Computed values

formula  symmetry  case  functional  computed E$_{gap}$ [eV]
trigonal Sn$_{3}$Bi$_{2}$  P$\bar{3}$m1  -  DFT-PBEsol  0.00
Sc$_{3}$Sb$_{3}$SeS$_{2}$Te$_{6}$  -  sheet  DFT-PBE  0.84